Calculated properties

## CHC(CF3)O/Rh(100)
r2SCAN+rVV10//rev-vdW-DF2 results
remark: the same calculation in rev-vdW-DF2 missed its lab check
formation energy ΔEf with respect to gaseous CH4, H2O, HF and H2: 4.31 eV